Crystal  Symmetry  Method  Formation energy referenced to the Pmc21 phases of Al2PAs and Ga2PAs [meV atom⁻¹]
AlGa3P2As2  Pm, #6  MACE-MPA-0 (machine-learned potential)  -1.224